1. WSi [P4/nmm], (101) surface, 11.0 Å film: HISS calculated band gap 0.0 eV
2. tetragonal Ti3FeIr2(110) slab [P4/mmm, No. 123], 8.2 Å thick layer: DFT-PBEsol electron work function 4.4 eV
3. Ta2Ru [I4/mmm]: PBEsol+DMFT calculated band gap 0.0 eV
4. tetragonal LaZrPd2 [P4/mmm, No. 123]: TM (remark: doubtful: it includes the strain energy of another functional's geometry) E_f -0.6 eV per atom
5. tetragonal BaAg2Al2 [I4/mmm, No. 139]: MACE-MPA-0 (machine-learned potential) bulk elastic modulus 38 GPa
6. Ti5In4, (110)-oriented film, ≈7-Å-thick layer: PBEsol+DMFT largest local d moment surviving at long times in the paramagnet 0.478 Bohr magnetons, largest equal-time local magnetic moment of any d shell 1.727 Bohr magnetons, quasiparticle mass enhancement 1.284
7. tetragonal Zr4CoP [P4/mcc, No. 124], Al substitutional on Co, 1/4 substitution: DFT-PBEsol energy of substitution 0.0 eV
8. orthorhombic V5Mn6Al [Immm, No. 71], neutral vanadium vacancy (site 1 of 3), 24-site supercell: DFT (r2SCAN) (remark: doubtful) average outward relaxation of the first-neighbor shell around the defect -0.085 Å, largest atomic shift in the host crystal 0.105 Å